With SevenNet-l3i5 (machine-learned potential), we obtain for Cl10Sc7 (C2/m) (ε_biax = -1.5% in the (001) plane) an E_strain of 1.586 meV atom⁻¹ and a mean in-plane normal stress in the tension-positive convention of -0.648 GPa.